Computed values

Ca₂Au₅Al₃ in No. 36 | r2SCAN | ΔHf: -0.61 eV per atom
C₁₁H₁₅N₃O₅ in No. 4 | r²SCAN+rVV10 | ΔHf: -0.30 eV per atom
Rh₂MnSi in No. 123 | r2SCAN | ΔHf: -0.67 eV per atom
RbPbScCl₆ in No. 163 | r²SCAN+rVV10 | ΔHf: -2.11 eV per atom
CsPbCuF₆ in No. 12 | r²SCAN+U | ΔHf: -2.37 eV per atom
ScTa₅C₆ in No. 12 | r2SCAN | ΔHf: -0.78 eV per atom
Ba4AgTa3O12 in Im-3m | r2SCAN | ΔHf: -2.99 eV per atom
Rb2KCrBr6 in P21/c | r²SCAN+U+rVV10 | ΔHf: -1.60 eV per atom
Ag₂MnPuO₆ in No. 148 | r2SCAN | ΔHf: -1.64 eV per atom
Ba4CePu3O12 in Im-3m | r2SCAN | ΔHf: -3.32 eV per atom
Ca₂Au₂Zn in No. 71 | r2SCAN | ΔHf: -0.69 eV per atom
Ba₂As₂Te₅ in No. 4 | r²SCAN+rVV10 | ΔHf: -0.95 eV per atom